Calculated properties

At the r²SCAN level, Ag1 Pd5 V2 (space group I4/mmm) (remark: not the ground state) shows a volume of 15.0 Å³/atom. According to GGA-PBEsol, Ga7 N3 P3 Sb1 (space group R3m) has a volume of 17.1 Å³/atom. According to GGA-PBEsol, C1 N2 Ni1 (space group P-6m2) (at 4 GPa) has a lattice constant a of 2.980 Å, a lattice constant c of 9.119 Å, a density of 4.673 g/cm³, a mean distance to the nearest neighbour of 1.432 Å, a shortest distance from C to its first shell of neighbours of 1.240 Å and a longest distance from C to its first shell of neighbours of 1.240 Å. At the r²SCAN level, Ge1 Hg1 P4 Sn1 Zn1 (space group I-4) shows a mean electron effective mass of 0.07 m_e. At the r²SCAN level, Mn4 Si3 Sn1 Y2 (space group Amm2) (remark: without LO-TO splitting) shows a highest zone-center phonon frequency of 374 cm-1. At the HSE06 level, Cs2 Li1 Mn2 Na1 Te4 (space group C222) (remark: not the ground state) shows a highest zone-centre vibration of the computed cell of 326.7 cm⁻¹, a largest spin moment on one atom of 4.693 μB and an energy of mixing from CsLiMnTe2 and CsNaMnTe2 in the I-4m2 structure of -3.348 meV/atom. According to PET-OMat-S (machine-learned potential), TaPdGe2 (space group P4/nmm) has a formation energy of -0.25 eV/atom. According to r²SCAN, Ge1 Hf1 O4 (space group C2221) (remark: without LO-TO splitting) has a highest zone-center phonon frequency of 1033 cm-1.